First-principles data

[r2SCAN meta-GGA] CrGaB2O6 [R-3, rhombohedral], N replacing O, 1/24 substitution: net μ_spin per cell = 11 Bohr magnetons, largest local magnetic moment (spin contribution) = 2.877 Bohr magnetons
[r2SCAN+SOC] Ta2WMo8 (001) [C2/m, monoclinic], 6.8-Å-thick slab: electronic DOS in a window of about ±0.2 eV centered on the Fermi energy = 0.961 states/eV per atom